DFT results

isolated neutral N–Rh diatomic system, head-on impact, CM-frame energies, lowest electronic state obtained
functional: scalar-relativistic MP2
remark: not checked against measurements
r_min at 10 eV: 1.128 Å
r_min at 30 eV: 0.992 Å
r_min at 100 eV: 0.805 Å
r_min at 300 eV: 0.628 Å
r_min at 1000 eV: 0.4268 Å
r_min at 3000 eV: 0.2773 Å

isolated neutral Zn–In diatomic system, head-on impact, CM-frame energies, lowest electronic state obtained
functional: scalar-relativistic ωB97M-V
remark: not checked against measurements
r_min at 1 eV: 2.175 Å
r_min at 3 eV: 1.947 Å
r_min at 10 eV: 1.657 Å
r_min at 30 eV: 1.389 Å
r_min at 100 eV: 1.114 Å
r_min at 300 eV: 0.874 Å

an isolated pair of neutral In and Te atoms, lowest electronic state found, head-on collision, by centre-of-mass energy
functional: scalar-relativistic Hartree-Fock
remark: not checked against measurements
r_min at 1000 eV: 0.734 Å
r_min at 3000 eV: 0.529 Å

isolated neutral K–In diatomic system, head-on impact, CM-frame energies, lowest electronic state obtained
functional: scalar-relativistic PBE0
remark: not checked against measurements
r_min at 1000 eV: 0.595 Å
r_min at 3000 eV: 0.4028 Å

isolated neutral Se–Ta diatomic system, head-on impact, CM-frame energies, lowest electronic state obtained
functional: scalar-relativistic LDA
remark: not checked against measurements
r_min at 1000 eV: 0.670 Å
r_min at 3000 eV: 0.4959 Å

an isolated pair of neutral O and Sn atoms, lowest electronic state found, head-on collision, by centre-of-mass energy
functional: scalar-relativistic LDA
remark: not checked against measurements
r_min at 1000 eV: 0.466 Å
r_min at 3000 eV: 0.3009 Å

isolated neutral Te–W diatomic system, head-on impact, CM-frame energies, lowest electronic state obtained
functional: scalar-relativistic r²SCAN
remark: not checked against measurements
r_min at 300 eV: 1.000 Å
r_min at 1000 eV: 0.747 Å
r_min at 3000 eV: 0.551 Å

isolated neutral Cl–Sr diatomic system, head-on impact, CM-frame energies, lowest electronic state obtained
functional: scalar-relativistic r²SCAN
remark: not checked against measurements
r_min at 1000 eV: 0.536 Å
r_min at 3000 eV: 0.3619 Å

isolated neutral He–W diatomic system, head-on impact, CM-frame energies, lowest electronic state obtained
functional: scalar-relativistic r²SCAN
remark: not checked against measurements
r_min at 300 eV: 0.4719 Å
r_min at 1000 eV: 0.2977 Å
r_min at 3000 eV: 0.183 Å

isolated neutral C–In diatomic system, head-on impact, CM-frame energies, lowest electronic state obtained
functional: scalar-relativistic LDA
remark: not checked against measurements
r_min at 1000 eV: 0.4207 Å
r_min at 3000 eV: 0.2691 Å

isolated neutral Cd–I diatomic system, head-on impact, CM-frame energies, lowest electronic state obtained
functional: scalar-relativistic ωB97M-V
remark: not checked against measurements
r_min at 1000 eV: 0.731 Å
r_min at 3000 eV: 0.527 Å

an isolated pair of neutral Ar and Br atoms, lowest electronic state found, head-on collision, by centre-of-mass energy
functional: scalar-relativistic ωB97M-V
remark: not checked against measurements
r_min at 1 eV: 2.330 Å
r_min at 3 eV: 2.039 Å
r_min at 10 eV: 1.694 Å
r_min at 30 eV: 1.365 Å
r_min at 100 eV: 1.056 Å
r_min at 300 eV: 0.780 Å